Within DFT (PBEsol), perovskite BaTiO3 ((001) film clamped to the lattice of SrMoO3, space group Cm, pseudocubic axes a ≤ b, single domain at 0 K and fixed strain) (remark: the same calculation in r2SCAN+rVV10 missed its lab check; the cell is polar, so this may be a frozen ferroelectric's response) is found to have a large-signal ε_r (E ⊥ film plane, ±1 MV/cm) of 32.5, an induced out-of-plane polarisation at a field of 1 MV/cm, in the stiffer sense of 2.64 μC/cm² and a dielectric energy storage density under 1 MV/cm perpendicular to the film for the stiffer field sign of 1.30 J/cm³.
Within DFT (PBEsol), an anatase cell of 8 TiO2 units with 1 of its titanium atoms replaced by tin ((001) thin film, 0% in-plane biaxial strain, P-42m, ideal anatase setting with a ≤ b, single domain, clamped cell, 0 K) (remark: the same calculation in r2SCAN+rVV10 missed its lab check) is found to have a large-signal ε_r (E ⊥ film plane, ±1 MV/cm) of 24.8, an out-of-plane ΔP at 1 MV/cm of 2.10 μC/cm² and an out-of-plane energy storage density at 1 MV/cm of 1.05 J/cm³.
a rutile TiO2 supercell (8 formula units) containing 2 interstitial H plus 1 Sr substituting for Ti (lowest-energy config. found, zero-stress cell, s.g. Cm, ideal-rutile axes a ≤ b, monodomain, const. strain, 0 K) was studied in r2SCAN+rVV10 with PBEsol's Born charges and ε∞ (remark: this method missed its lab check; the rutile cell is partly reconstructed; functionals disagree on how polar it is; undoped rutile TiO2 comes out much too soft), where its large-signal permittivity along b over ±1 MV/cm equals 45.9, its change in b-axis polarization from 0 to 1 MV/cm, for the stiffer sign of the field equals 3.85 μC/cm², its energy storage density at 1 MV/cm along b, in the stiffer direction equals 1.91 J/cm³, its ΔP_b from 0 to 1 MV/cm (E ∥ b, softer sense) equals 4.11 μC/cm² and its dielectric energy density at 1 MV/cm applied in the more easily polarised sense of the b axis equals 2.07 J/cm³.
Ruddlesden-Popper Sr2TiO4 with 2 Sr replaced by La and 2 Ti replaced by Sc per 4 formula units (lowest arrangement found, stress-free, space group Pc, the ideal Ruddlesden-Popper cell's axes a ≤ b, single domain at 0 K and fixed strain) was studied in DFT-LDA (remark: the same calculation in r2SCAN+rVV10 missed its lab check), where its large-signal permittivity along b over ±1 MV/cm equals 28.1, its change in b-axis polarization from 0 to 1 MV/cm, for the stiffer sign of the field equals 2.40 μC/cm², its energy storage density at 1 MV/cm along b, in the stiffer direction equals 1.19 J/cm³, its ΔP_b from 0 to 1 MV/cm (E ∥ b, softer sense) equals 2.40 μC/cm² and its dielectric energy density at 1 MV/cm applied in the more easily polarised sense of the b axis equals 1.20 J/cm³.
the perovskite phase of SrSnO3 ((111) film at 0% biaxial strain, space group Pnma, pseudocubic axes a ≤ b ≤ c, single domain at 0 K and fixed strain) was studied in r2SCAN+rVV10 with PBEsol's Born charges and ε∞ (remark: not checked against measurements), where its large-signal ε_r (E ⊥ film plane, ±1 MV/cm) equals 16.9, its out-of-plane ΔP at 1 MV/cm equals 1.40 μC/cm² and its out-of-plane energy storage density at 1 MV/cm equals 0.70 J/cm³.
Within DFT-LDA, the perovskite phase of BaZrO3 (single-domain C2/m film, (110) orientation, biaxial strain of 0%, a ≤ b in pseudocubic notation, fixed cell at 0 K) (remark: not checked against measurements; its symmetry isn't settled) is found to have a large-signal ε_r (E ⊥ film plane, ±1 MV/cm) of 49.3, an out-of-plane ΔP at 1 MV/cm of 4.28 μC/cm² and an out-of-plane energy storage density at 1 MV/cm of 2.12 J/cm³.
Within r2SCAN+rVV10 with PBEsol's Born charges and ε∞, anatase TiO2 with 1 Sc for Ti and 1 F for O in 16 formula units (lowest arrangement found, stress-free, space group Pmm2, the ideal anatase cell's axes a ≤ b, single domain at 0 K and fixed strain) (remark: this method missed its lab check) is found to have a large-signal permittivity along b over ±1 MV/cm of 64.3, an induced polarisation along the b axis at 1 MV/cm of 5.61 μC/cm² and an energy storage density at 1 MV/cm along b of 2.76 J/cm³.
an anatase cell of 8 TiO2 units with 5 of its titanium atoms replaced by germanium (one SQS realization, zero-stress geometry, s.g. P2, axes in the parent anatase setting with a ≤ b, fixed-cell monodomain response at 0 K) was studied in DFT (PBEsol) (remark: the same calculation in r2SCAN+rVV10 missed its lab check), where its large-signal permittivity along b over ±1 MV/cm equals 19.5, its induced polarisation along the b axis at 1 MV/cm equals 1.64 μC/cm² and its energy storage density at 1 MV/cm along b equals 0.82 J/cm³.
Within DFT (PBEsol), perovskite BaTiO3 with 7 Ca for Ba in 8 formula units (one quasi-random cell, stress-free, space group Pm, pseudocubic axes a ≤ b ≤ c, single domain at 0 K and fixed strain) (remark: the same calculation in r2SCAN+rVV10 missed its lab check; seems to include a switch that may be irreversible; the cell is polar, so this may be a frozen ferroelectric's response) is found to have a dielectric constant along a between fields of ±1 MV/cm of 278, a P_a(1 MV/cm) − P_a(0) of 24.53 μC/cm² and a stored energy density at 1 MV/cm along a of 10.80 J/cm³.
(Ga, Mo) co-doped rutile TiO2 with 2 Ga and 1 Mo on Ti sites in 8 formula units (lowest-energy config. found, zero-stress cell, s.g. Imm2, ideal-rutile axes a ≤ b, monodomain, const. strain, 0 K) was studied in DFT (PBEsol) (remark: the same calculation in r2SCAN+rVV10 missed its lab check; the cell is polar, so this may be a frozen ferroelectric's response; undoped rutile TiO2 comes out much too soft), where its large-signal permittivity along b over ±1 MV/cm equals 89.8, its change in b-axis polarization from 0 to 1 MV/cm, for the stiffer sign of the field equals 7.78 μC/cm², its energy storage density at 1 MV/cm along b, in the stiffer direction equals 3.47 J/cm³, its ΔP_b from 0 to 1 MV/cm (E ∥ b, softer sense) equals 7.95 μC/cm² and its dielectric energy density at 1 MV/cm applied in the more easily polarised sense of the b axis equals 3.56 J/cm³.
a perovskite SrTiO3/LaAlO3 (001) superlattice (1 and 1 cation planes in turn, stress-free, space group P4bm, pseudocubic axes a ≤ b, single domain at 0 K and fixed strain) was studied in DFT (PBEsol) (remark: the same calculation in r2SCAN+rVV10 missed its lab check; omits the quantum motion that keeps real SrTiO3 non-polar), where its effective dielectric permittivity across the layers for a field swing of ±1 MV/cm equals 28.2, its polarization induced by 1 MV/cm (normal to the layers, in the stiffer sense) equals 2.40 μC/cm², its energy density stored at 1 MV/cm (normal to the layers, in the stiffer sense) equals 1.20 J/cm³, its polarization induced by 1 MV/cm (normal to the layers, in the softer sense) equals 2.41 μC/cm² and its energy density stored at 1 MV/cm (normal to the layers, in the softer sense) equals 1.21 J/cm³.
perovskite BiScO3 (stress-free, space group R3c, pseudocubic axes a ≤ b ≤ c, single domain at 0 K and fixed strain) was studied in DFT-LDA (remark: not checked against measurements; the cell is polar, so this may be a frozen ferroelectric's response), where its dielectric constant along a between fields of ±1 MV/cm equals 40.1, its field-induced polarization along a at 1 MV/cm (stiffer sense) equals 3.26 μC/cm², its stored energy density ∫E dP from 0 to 1 MV/cm along a, in the stiffer sense equals 1.60 J/cm³, its induced dipole moment per unit volume along a at 1 MV/cm (softer bias polarity) equals 3.67 μC/cm² and its W_st (1 MV/cm, E ∥ a, softer sense) equals 1.86 J/cm³.
Within DFT-LDA, a perovskite SrHfO3 supercell of 8 formula units with 1 Hf replaced by Mg and 1 O removed (0 K clamped monodomain response, lowest-energy atomic arrangement found, zero-stress geometry in P1, axes a_pc ≤ b_pc ≤ c_pc) (remark: not checked against measurements) is found to have a dielectric constant along a between fields of ±1 MV/cm of 27.0, a field-induced polarization along a at 1 MV/cm (stiffer sense) of 2.30 μC/cm², a stored energy density ∫E dP from 0 to 1 MV/cm along a, in the stiffer sense of 1.14 J/cm³, an induced dipole moment per unit volume along a at 1 MV/cm (softer bias polarity) of 2.31 μC/cm² and a W_st (1 MV/cm, E ∥ a, softer sense) of 1.15 J/cm³.
Within r2SCAN+rVV10 with PBEsol's Born charges and ε∞, anatase TiO2 co-doped with 2 La on Ti and 2 F on O sites per 8 formula units (lowest-energy configuration found, relaxed to zero stress, space group P-1, parent anatase axes with a ≤ b, single domain at 0 K and constant strain) (remark: this method missed its lab check; the anatase cell is partly reconstructed) is found to have a large-signal permittivity along b over ±1 MV/cm of 57.2, an induced polarisation along the b axis at 1 MV/cm of 4.98 μC/cm² and an energy storage density at 1 MV/cm along b of 2.45 J/cm³.
zirconium-alloyed rutile TiO2 containing 1 Zr in place of Ti per 16 formula units (stress-free, space group Fmmm, the ideal rutile cell's axes a ≤ b, single domain at 0 K and fixed strain) was studied in DFT-LDA (remark: the same calculation in r2SCAN+rVV10 missed its lab check; functionals disagree on whether it's polar; undoped rutile TiO2 comes out much too soft), where its large-signal permittivity along b over ±1 MV/cm equals 197, its induced polarisation along the b axis at 1 MV/cm equals 17.35 μC/cm² and its energy storage density at 1 MV/cm along b equals 7.47 J/cm³.
Within DFT-LDA, rutile TiO2 with 1 La for Ti and 1 F for O in 16 formula units (lowest arrangement found, stress-free, space group Cm, the ideal rutile cell's axes a ≤ b, single domain at 0 K and fixed strain) (remark: the same calculation in r2SCAN+rVV10 missed its lab check; the rutile cell is partly reconstructed; the rutile cell can't hold a distortion that may lower it; the cell is polar, so this may be a frozen ferroelectric's response; undoped rutile TiO2 comes out much too soft) is found to have a large-signal permittivity along b over ±1 MV/cm of 100, a change in b-axis polarization from 0 to 1 MV/cm, for the stiffer sign of the field of 8.71 μC/cm², an energy storage density at 1 MV/cm along b, in the stiffer direction of 4.10 J/cm³, a ΔP_b from 0 to 1 MV/cm (E ∥ b, softer sense) of 8.85 μC/cm² and a dielectric energy density at 1 MV/cm applied in the more easily polarised sense of the b axis of 4.20 J/cm³.
a perovskite SrTiO3 supercell of 8 formula units with 2 Ti replaced by Al and 1 O removed (lowest arrangement found, stress-free, space group Amm2, pseudocubic axes a ≤ b ≤ c, single domain at 0 K and fixed strain) was studied in r2SCAN+rVV10 with PBEsol's Born charges and ε∞ (remark: this method missed its lab check; its symmetry isn't settled; omits the quantum motion that keeps real SrTiO3 non-polar), where its dielectric constant along c between fields of ±1 MV/cm equals 153, its field-induced polarization at 1 MV/cm along the c axis equals 13.48 μC/cm² and its c-axis energy storage density (ESD) at 1 MV/cm equals 4.75 J/cm³.
TiO2 (rutile) (monodomain epitaxial (110) film, misfit strain 0%, P42/mnm symmetry, a ≤ b in the ideal rutile setting, at 0 K and constant strain) was studied in r2SCAN+rVV10 with PBEsol's Born charges and ε∞ (remark: this method missed its lab check; undoped rutile TiO2 comes out much too soft), where its large-signal ε_r (E ⊥ film plane, ±1 MV/cm) equals 193, its out-of-plane ΔP at 1 MV/cm equals 17.04 μC/cm² and its out-of-plane energy storage density at 1 MV/cm equals 7.27 J/cm³.
anatase TiO2 co-doped with 2 Sc on Ti and 2 Cl on O sites per 8 formula units (minimum-energy configuration among those examined, no residual stress, sp. gr. P1, anatase parent-cell axes (a ≤ b), monodomain at constant strain and 0 K) was studied in DFT (PBEsol) (remark: the same calculation in r2SCAN+rVV10 missed its lab check), where its large-signal permittivity along b over ±1 MV/cm equals 38.1, its change in b-axis polarization from 0 to 1 MV/cm, for the stiffer sign of the field equals 3.28 μC/cm², its energy storage density at 1 MV/cm along b, in the stiffer direction equals 1.61 J/cm³, its ΔP_b from 0 to 1 MV/cm (E ∥ b, softer sense) equals 3.30 μC/cm² and its dielectric energy density at 1 MV/cm applied in the more easily polarised sense of the b axis equals 1.63 J/cm³.
Within DFT (PBEsol), perovskite-type SrTiO3 in which sodium replaces 1 of the strontium atoms and fluorine replaces 1 of the oxygen atoms in 4 formula units (single-domain Cm phase, lowest-energy configuration sampled, clamped at its stress-free lattice, 0 K, pseudocubic axes ordered a ≤ b ≤ c) (remark: the same calculation in r2SCAN+rVV10 missed its lab check; the cell is polar, so this may be a frozen ferroelectric's response; its symmetry isn't settled; omits the quantum motion that keeps real SrTiO3 non-polar) is found to have a large-signal permittivity along b over ±1 MV/cm of 128, an induced polarisation along the b axis at 1 MV/cm of 11.21 μC/cm² and an energy storage density at 1 MV/cm along b of 3.82 J/cm³.
Within r2SCAN+rVV10 with PBEsol's Born charges and ε∞, perovskite-phase BaTiO3 with Hf occupying 2 of the Ti sites in 8 formula units (one quasi-random cell, stress-free, space group Cm, pseudocubic axes a ≤ b ≤ c, single domain at 0 K and fixed strain) (remark: this method missed its lab check; the cell is polar, so this may be a frozen ferroelectric's response) is found to have a large-signal permittivity along b over ±1 MV/cm of 46.5, a change in b-axis polarization from 0 to 1 MV/cm, for the stiffer sign of the field of 3.58 μC/cm², an energy storage density at 1 MV/cm along b, in the stiffer direction of 1.74 J/cm³, a ΔP_b from 0 to 1 MV/cm (E ∥ b, softer sense) of 4.48 μC/cm² and a dielectric energy density at 1 MV/cm applied in the more easily polarised sense of the b axis of 2.37 J/cm³.
Within r2SCAN+rVV10 with PBEsol's Born charges and ε∞, an anatase cell of 8 TiO2 units with 3 of its titanium atoms replaced by tin (one SQS realization, zero-stress geometry, s.g. P2, axes in the parent anatase setting with a ≤ b, fixed-cell monodomain response at 0 K) (remark: this method missed its lab check) is found to have a large-signal permittivity along b over ±1 MV/cm of 40.8, a change in b-axis polarization from 0 to 1 MV/cm, for the stiffer sign of the field of 3.49 μC/cm², an energy storage density at 1 MV/cm along b, in the stiffer direction of 1.69 J/cm³, a ΔP_b from 0 to 1 MV/cm (E ∥ b, softer sense) of 3.56 μC/cm² and a dielectric energy density at 1 MV/cm applied in the more easily polarised sense of the b axis of 1.73 J/cm³.
perovskite-type SrTiO3 in which lanthanum replaces 1 of the strontium atoms and aluminum replaces 1 of the titanium atoms in 4 formula units (single-domain (110) film at 0 K, biaxial strain of 0%, lowest-energy atomic arrangement found, space group P1, pseudocubic basis with a ≤ b, constant-strain values) was studied in r2SCAN+rVV10 with PBEsol's Born charges and ε∞ (remark: this method missed its lab check; for one orientation of the dopants; the cell is polar, so this may be a frozen ferroelectric's response; its symmetry isn't settled; omits the quantum motion that keeps real SrTiO3 non-polar), where its large-signal ε_r (E ⊥ film plane, ±1 MV/cm) equals 115, its induced out-of-plane polarisation at a field of 1 MV/cm, in the stiffer sense equals 8.80 μC/cm² and its dielectric energy storage density under 1 MV/cm perpendicular to the film for the stiffer field sign equals 3.75 J/cm³.
perovskite LaAlO3 ((001) film at -1% biaxial strain, space group I4/mcm, pseudocubic axes a ≤ b, single domain at 0 K and fixed strain) was studied in DFT (PBEsol) (remark: not checked against measurements), where its large-signal ε_r (E ⊥ film plane, ±1 MV/cm) equals 27.4, its out-of-plane ΔP at 1 MV/cm equals 2.34 μC/cm² and its out-of-plane energy storage density at 1 MV/cm equals 1.18 J/cm³.
Within DFT-LDA, Y-doped rutile TiO2 with 2 Y replacing Ti and 1 O vacancy per 8 formula units (lowest-energy configuration found, (110) film under -2% biaxial strain, space group P1, ideal rutile axes with a ≤ b, single domain, constant strain, 0 K) (remark: the same calculation in r2SCAN+rVV10 missed its lab check; for one orientation of the dopants; the cell is polar, so this may be a frozen ferroelectric's response; undoped rutile TiO2 comes out much too soft) is found to have a large-signal ε_r (E ⊥ film plane, ±1 MV/cm) of 15.5, an induced out-of-plane polarisation at a field of 1 MV/cm, in the stiffer sense of 1.28 μC/cm² and a dielectric energy storage density under 1 MV/cm perpendicular to the film for the stiffer field sign of 0.64 J/cm³.
Within r2SCAN+rVV10 with PBEsol's Born charges and ε∞, perovskite-phase SrTiO3 with Ba occupying 3 of the Sr sites in 4 formula units (lowest-energy config. found, stress = 0, SG Pm, pseudocubic a ≤ b ≤ c, single domain, 0 K, const. strain) (remark: this method missed its lab check; a lower form of the perovskite cell exists; seems to include a switch that may be irreversible; the cell is polar, so this may be a frozen ferroelectric's response; omits the quantum motion that keeps real SrTiO3 non-polar) is found to have a dielectric constant along a between fields of ±1 MV/cm of 268, a field-induced polarization along a at 1 MV/cm (stiffer sense) of 5.30 μC/cm², a stored energy density ∫E dP from 0 to 1 MV/cm along a, in the stiffer sense of 2.48 J/cm³, an induced dipole moment per unit volume along a at 1 MV/cm (softer bias polarity) of 41.91 μC/cm² and a W_st (1 MV/cm, E ∥ a, softer sense) of 4.10 J/cm³.
Within r2SCAN+rVV10 with PBEsol's Born charges and ε∞, an anatase TiO2 supercell of 12 formula units with 2 Ti replaced by B and 1 O vacancy (minimum-energy configuration among those examined, no residual stress, sp. gr. P1, anatase parent-cell axes (a ≤ b), monodomain at constant strain and 0 K) (remark: this method missed its lab check) is found to have a large-signal permittivity along b over ±1 MV/cm of 34.6, an induced polarisation along the b axis at 1 MV/cm of 2.98 μC/cm² and an energy storage density at 1 MV/cm along b of 1.48 J/cm³.
Within DFT (PBEsol), perovskite-type CaTiO3 in which niobium replaces 1 of the titanium atoms and nitrogen replaces 1 of the oxygen atoms in 8 formula units (0 K clamped monodomain response, lowest-energy atomic arrangement found, zero-stress geometry in P1, axes a_pc ≤ b_pc ≤ c_pc) (remark: the same calculation in r2SCAN+rVV10 missed its lab check; functionals disagree on how polar it is; the cell is polar, so this may be a frozen ferroelectric's response; r2SCAN+rVV10 overestimates undoped CaTiO3's permittivity) is found to have a dielectric constant along a between fields of ±1 MV/cm of 155, a field-induced polarization along a at 1 MV/cm (stiffer sense) of 9.85 μC/cm², a stored energy density ∫E dP from 0 to 1 MV/cm along a, in the stiffer sense of 4.20 J/cm³, an induced dipole moment per unit volume along a at 1 MV/cm (softer bias polarity) of 17.35 μC/cm² and a W_st (1 MV/cm, E ∥ a, softer sense) of 8.44 J/cm³.
an anatase TiO2 supercell of 16 formula units with 2 Ti replaced by B and 1 O vacancy (lowest-energy configuration found, relaxed to zero stress, space group P-1, parent anatase axes with a ≤ b, single domain at 0 K and constant strain) was studied in DFT (PBEsol) (remark: the same calculation in r2SCAN+rVV10 missed its lab check), where its dielectric constant along a between fields of ±1 MV/cm equals 41.3, its P_a(1 MV/cm) − P_a(0) equals 3.57 μC/cm² and its stored energy density at 1 MV/cm along a equals 1.78 J/cm³.
Within r2SCAN+rVV10 with PBEsol's Born charges and ε∞, Ruddlesden-Popper Ba3Zr2O7 ((001) film at 0% biaxial strain, space group I4/mmm, the ideal Ruddlesden-Popper cell's axes a ≤ b, single domain at 0 K and fixed strain) (remark: not checked against measurements; functionals give different space groups) is found to have a large-signal ε_r (E ⊥ film plane, ±1 MV/cm) of 23.8, an out-of-plane ΔP at 1 MV/cm of 2.02 μC/cm² and an out-of-plane energy storage density at 1 MV/cm of 1.01 J/cm³.
a perovskite SrTiO3 supercell of 4 formula units with 2 Ti replaced by Y and 1 O removed (lowest-energy config. found, stress = 0, SG Pm, pseudocubic a ≤ b ≤ c, single domain, 0 K, const. strain) was studied in r2SCAN+rVV10 with PBEsol's Born charges and ε∞ (remark: this method missed its lab check; omits the quantum motion that keeps real SrTiO3 non-polar), where its dielectric constant along a between fields of ±1 MV/cm equals 24.0, its field-induced polarization along a at 1 MV/cm (stiffer sense) equals 2.04 μC/cm², its stored energy density ∫E dP from 0 to 1 MV/cm along a, in the stiffer sense equals 1.01 J/cm³, its induced dipole moment per unit volume along a at 1 MV/cm (softer bias polarity) equals 2.04 μC/cm² and its W_st (1 MV/cm, E ∥ a, softer sense) equals 1.02 J/cm³.
a rock-salt MgO supercell with 4 of its 16 Mg atoms replaced by Be (one quasi-random cell, (111) film at +1% biaxial strain, space group P1, pseudocubic axes a ≤ b ≤ c, single domain at 0 K and fixed strain) was studied in DFT (PBEsol) (remark: not checked against measurements; for one orientation of the dopants; r2SCAN+rVV10 misses the rise in permittivity seen in real (Be,Mg)O films), where its large-signal ε_r (E ⊥ film plane, ±1 MV/cm) equals 9.84, its out-of-plane ΔP at 1 MV/cm equals 0.78 μC/cm² and its out-of-plane energy storage density at 1 MV/cm equals 0.39 J/cm³.